Q: What does LDA give for MnNiO2 [P4/mmm, No. 123] (remark: not the ground state; doubtful: it includes the strain energy of another functional's geometry)?
A: The energy of formation is -1.07 eV/atom.

Task: estimate the MACE-MPA-0 (machine-learned potential) result for NiRu [R-3m, No. 166].
Answer: energy of formation 0.17 eV/atom

As measured, MgO3Si (enstatite, Pbca) has a formation enthalpy of -1545 kJ/mol (298 K).
Q: What does PBE+D3(BJ) give for MgO3Si [C2/m, No. 12] (remark: doubtful: it includes the strain energy of another functional's geometry)?
A: The energy of formation is -2.87 eV/atom.

Q: What does PBE give for GeHfN8Si4 [Pm, No. 6] (remark: doubtful: it includes the strain energy of another functional's geometry)?
A: The energy of formation is -0.93 eV/atom.

Q: What does LDA give for ordered In0.5Ga0.5O [P3m1, No. 156] (remark: doubtful: it includes the strain energy of another functional's geometry)?
A: The energy of formation is -1.51 eV/atom.

Q: What does PET-MAD-S 1.6 (machine-learned potential) give for In2GaAs2Sb [Imm2]?
A: The energy of formation is -0.33 eV/atom.

Task: estimate the optB88-vdW result for Co7Ir3 [P3m1, No. 156] (remark: doubtful: it includes the strain energy of another functional's geometry).
Answer: energy of formation 0.09 eV/atom

When AgF2 (Pbca) is measured, the formation enthalpy is -354 kJ/mol (298.15 K).
Task: estimate the LDA result for alpha-AgF2 [Pbca, No. 61] (remark: doubtful: it includes the strain energy of another functional's geometry).
Answer: energy of formation -1.25 eV/atom

In experiments on TiO2 (tetragonal (γ)), the formation enthalpy is -944 kJ/mol (298 K).
Q: What does PBE give for O2Ti(B)?
A: The energy of formation is -3.06 eV/atom.

Q: What does SevenNet-l3i5+D3(BJ) (machine-learned potential) give for AsCl3F3KRb2 [Fmm2, No. 42]?
A: The energy of formation is -2.11 eV/atom.

In experiments on LaP (Fm-3m), the formation enthalpy is -72.2 kcal/mol (NaCl type).
Q: What does MACE-MPA-0 (machine-learned potential) give for rock-salt LaP [Fm-3m]?
A: The energy of formation is -1.59 eV/atom.

Q: What does r2SCAN give for ordered Sn0.0625Ge0.0625Si0.875 [Amm2, No. 38] (remark: doubtful: it includes the strain energy of another functional's geometry)?
A: The energy of formation is 0.05 eV/atom.